Simulation summary

scandium monosilicide (110) surface [Cmcm, #63], outer planes as cut: Si/Si/Sc/Sc at depths of 0.0/0.6/1.6/2.7 Å, axes: 4.0 × 9.9 × 3.7 Å / rev-vdW-DF2 (remark: not checked against measurements) / WF: 5.05 eV